First-principles data

Task: estimate the r2SCAN result for La12MgNi6 (Im-3).
Answer: bulk modulus B_0 37 GPa

Task: estimate the r2SCAN result for Cu2ZrTe2S (C2/m, No. 12).
Answer: bulk modulus B_0 40 GPa

Q: What does r2SCAN give for CoNiGe4 (R-3m, No. 166)?
A: The bulk modulus B_0 is 130 GPa.

Task: estimate the r2SCAN result for Sr3Pt7Zn2 (R-3m, No. 166).
Answer: bulk modulus B_0 132 GPa

Task: estimate the r2SCAN result for MgNiAl9 (P63/mmc, No. 194).
Answer: bulk modulus B_0 80 GPa

Q: What does r2SCAN give for RbPO3 (P21/c, No. 14)?
A: The bulk modulus B_0 is 29 GPa.

Task: estimate the r2SCAN+rVV10 result for La3Sb2Se (Immm, No. 71).
Answer: bulk modulus B_0 62 GPa

Task: estimate the r2SCAN result for LiCaN (Pnma).
Answer: bulk modulus B_0 75 GPa